Simulation summary

PET-MAD-S 1.6 (machine-learned potential) run on Au2ZnSiSeTe3 (No. 1) finished: lowest zone-centre optic mode frequency (negative when imaginary) = 28.86 cm^-1
PET-OMAD-S (machine-learned potential) run on Sr2Ir (No. 140) finished: lowest zone-centre optic mode frequency (negative when imaginary) = -61.83 cm^-1
PBEsol+SOC run on Rb3ReH6 (No. 225), keeping the Cs3ReH6 lattice finished: magnetic moment = 0.2 Bohr magnetons per atom
PBEsol run on ZrTa2Fe3 (No. 123) finished: volume per atom = 14 Å3/atom
r²SCAN run on Mg2MoN3 (No. 15) finished: formation energy per atom = -0.9 eV/atom
PBEsol run on IrS2 (iridium disulfide) (No. 205) finished: Poisson's ratio ν_H in the Hill approximation = 0.282, isotropic aggregate V_P = 5.823 km s⁻¹, aggregate shear-wave velocity V_S = 3.207 km s⁻¹, elastic Debye temperature θ_D = 429.6 K
PBEsol run on Ba2CdH6 (No. 139) finished: electron band mass = 0.43 m_0
r²SCAN run on Sc2InTe (No. 166) finished: elastic stiffness constant C13 = 54.27 GPa, elastic stiffness constant C33 = 99.14 GPa, elastic stiffness constant C44 = 53.79 GPa, Poisson's ratio ν_H in the Hill approximation = 0.298, isotropic aggregate V_P = 4.335 km s⁻¹, aggregate shear-wave velocity V_S = 2.324 km s⁻¹